DFT results

* monoclinic NbWSi4 (space group C2/m): PET-OMAD-S (machine-learned potential) formation energy per atom -0.51 eV per atom
* tetragonal Mo8MnCoPt2Ni4 (space group I4/mmm): PBE+rVV10L (remark: doubtful: it includes the strain energy of another functional's geometry) formation energy per atom -0.07 eV per atom